Simulation summary

Crystal  Symmetry  Case  Theory  Remark  Result
Hf3C2Sn  P63/mmc  neutral B interstitial, 36-atom cell, from the pure elements  r²SCAN+SOC  doubtful: it includes the strain energy of another functional's geometry  formation energy 2.91 eV
TiAl3-type Pd3In  I4/mmm, #139  arsenic atom occupying an indium lattice site (As_In), 1/8 substitution  hybrid DFT (HSE06)  doubtful: it includes the strain energy of another functional's geometry  substitutional energy 0.94 eV
BaPd4Ge4(001) surface  I4/m, #87  film thickness 4.8 Å  SCAN+rVV10  -  N(E) within ~0.2 eV of EF 0.164 states/eV per atom
La2Ni4GeP3  Cmm2, #35  arsenic atom occupying a phosphorus lattice site (As_P) (site 3 of 3), 1/9 substitution  hybrid DFT (HSE06)  -  N(E) within ~0.4 eV of EF 0.308 states/eV per atom